With DFT-PBEsol, we obtain for InPd₇ (space group I4/mmm) (remark: without LO-TO splitting) a highest Γ-point phonon frequency of 219 cm^-1. Calculations on Ni on the Co site (6-fold site) in Co₇Ge₆Zr₄ (space group Im-3m) (1 in 14) with DFT-r2SCAN yield a density of states within about 0.4 eV of the Fermi energy of 0.549 states/eV per atom. With DFT-r2SCAN, we obtain for the Ge₂Mg₂Rh₃ (10-11) surface (space group R-3m) (10.9 Å film) a work function of 4.18 eV. Calculations on a neutral Ni-site vacancy in Ni₂Si₃Ti₃ (space group Cmcm) (48-atom cell) with DFT-r2SCAN yield a density of states within about 0.4 eV of the Fermi energy of 0.619 states/eV per atom. Calculations on MgPb₃S₄ (space group R-3m) with PET-OMAD-S (machine-learned potential) yield an elastic constant C44 of 42.73 GPa, a Poisson's ratio (Voigt–Reuss–Hill average) of 0.304, a polycrystalline longitudinal sound velocity of 3.695 km/s, an aggregate shear-wave velocity V_S of 1.961 km/s and a Debye temperature (elastic) of 227.6 K. Calculations on the Ni₂PPd (001) surface (space group Cmcm) (13.0 Å film) with r2SCAN+rVV10 yield a density of states within about 0.2 eV of the Fermi energy of 0.530 states/eV per atom. Calculations on the calcium pyrovanadate (110) surface (space group C2/m) (16.7 Å film) with DFT-HSE06 yield a mean nearest-neighbour distance of 1.799 Å, a separation of the film's two opposite outermost atomic planes of 15.77 Å and a shortest interatomic distance d_min of 1.660 Å. With DFT (LDA), we obtain for neutral interstitial I in I₆InSr₂Tl (space group R3) (30-atom cell, from the pure elements) (remark: doubtful: it includes the strain energy of another functional's geometry) a formation energy of -0.53 eV. With MACE-MPA-0 (machine-learned potential), we obtain for cesium dibromoiodide (space group R-3m) a lowest zone-centre optic mode frequency (negative when imaginary) of 47.14 cm^-1. With DFT-PBEsol, we obtain for Cr on the Fe site in Fe₄PdPt (space group F-43m) (1 in 16) (remark: doubtful) a density of states within about 0.4 eV of the Fermi energy of 0.858 states/eV per atom, a spin polarization P close to the Fermi level of -14.95 %, a total magnetization of the cell of 35.38 Bohr magnetons and a largest on-site spin moment of 2.412 Bohr magnetons. Calculations on a neutral Au-site vacancy (site 2 of 2) in AsAuSr (space group P-6m2) (36-atom cell) with DFT-r2SCAN yield a density of states within about 0.4 eV of the Fermi energy of 0.117 states/eV per atom. With PBEsol+SOC, we obtain for the iron platinum (100) surface (space group C2/m) (4.3 Å film) a work function of 5.20 eV. Calculations on Bi substituting for Ti in NiCr2TiO6 (space group R3) (1 in 4) with DFT-r2SCAN yield a calculated max. energy gap near E_F of 0.875 eV and a calculated highest occupied to lowest unoccupied eigenvalue gap of 0.711 eV. With r2SCAN+D3(BJ), we obtain for GeO₅Sn₃ (space group P2₁) a calculated max. energy gap near E_F of 1.836 eV and a calculated highest occupied to lowest unoccupied eigenvalue gap of 1.836 eV. Calculations on As₂B₅PSb₂ (space group Imm2) with r2SCAN+SOC (remark: doubtful: it includes the strain energy of another functional's geometry) yield a ΔE_f of 0.08 eV per atom. Calculations on As on the P site in BaCu₄P₂ (space group C2/m) (1 in 10) with DFT-r2SCAN yield a density of states within about 0.4 eV of the Fermi energy of 0.343 states/eV per atom. With r2SCAN+rVV10, we obtain for ErO₈P₂Sc (space group I-4m2) (remark: doubtful: it includes the strain energy of another functional's geometry) a ΔE_f of -3.26 eV per atom. Calculations on the copper metavanadate (110) surface (space group P-1) (6.4 Å film) with DFT-HSE06 yield an electron affinity of 5.30 eV. With DFT-r2SCAN, we obtain for Au₈Ca₃Si₃ (space group P-1) a density of states within about 0.4 eV of the Fermi energy of 0.343 states/eV per atom. With PBE0, we obtain for Sb on the S site (site 2 of 3) in Ga₈S₃Te₅ (space group P3m1) (1 in 9) a calculated max. energy gap near E_F of 0.769 eV, a calculated highest occupied to lowest unoccupied eigenvalue gap of 0.476 eV and a largest on-site spin moment of 0.234 Bohr magnetons. Calculations on P on the Ge site in AsCa₂GaGe (space group P2₁/m) (1 in 6) with MS0 (remark: doubtful: it includes the strain energy of another functional's geometry) yield a substitution energy E_sub of -0.42 eV. Calculations on neutral Pb on the U site in AuCu3-type Pb₃U (32-atom cell) with BLYP (remark: not the ground state) yield a density of states within about 0.4 eV of the Fermi energy of 1.591 states/eV per atom, a spin polarization P close to the Fermi level of 55.90 %, a total magnetization of the cell of 17.71 Bohr magnetons and a largest on-site spin moment of 2.455 Bohr magnetons. Calculations on Li substituting for Zn (site 2 of 3) in Sr2Zn4InAl3 (space group C222) (1 in 12) with DFT-HSE06 (remark: doubtful) yield a substitution energy E_sub of 0.43 eV. With r2SCAN+D3(BJ), we obtain for a sheet of zirconium triselenide (space group P2₁/m) (2 layers) an E_vac − E_VBM of 5.60 eV.